Computed values

Compound & Method & Remark & Result \\
\hline
Ta5Sb4 on Si(110) & r2SCAN meta-GGA & - & interfacial energy 0.89 J m⁻² \\
dysprosium(10$\bar{1}$1) deposited on InGaN$_{2}$(010) [wurtzite (10-10)] & r²SCAN+rVV10 with HSE06 band edges & this method failed a lab check: a barrier's change between two metals on one substrate; 4f levels left out & Φ$_{Bn}$ -0.35 eV; Φ$_{Bp}$ 1.94 eV \\